Simulation summary

Formula  System  Method  Remark  Result
initially unpassivated iridium (111) surface with sulfur adsorbed to an areal density of 15.7 atoms/nm²  removal of one surface atom as Ir(g), 0.76 nm² surface cell  rev-vdW-DF2//r²SCAN+rVV10  not checked against measurements; a rebuilt layer, which a real surface needn't reach; an upper bound  removal energy at the easiest site found, with any ligands taken from the surface 7.77 eV
clean tungsten (110) surface  reaction MoO2Cl2 → MoO2Cl* + Cl* at a full inhibitor layer of acetic acid (bound by AcOH → C2H3O2* + ½ H2; 7.4 per nm²), 1.48 nm² periodic slab, gas held at 10 Pa  transition-state theory on optB88-vdW//r²SCAN+rVV10  not checked against measurements; from a constrained structure, not a true saddle; the adsorbed precursor is ionized, so this holds only at about one per cell; the inhibitors move aside, over an unknown barrier; the product can fall back, so it assumes a further step that takes 1 s; with estimated vibrations  log₁₀ of the net reaction rate per surface site (s⁻¹) at 250 °C, side reactions ignored -19.1; log₁₀ of the net reaction rate per surface site (s⁻¹) at 400 °C, side reactions ignored -18.0; log₁₀ of the net reaction rate per surface site (s⁻¹) at 550 °C, side reactions ignored -17.3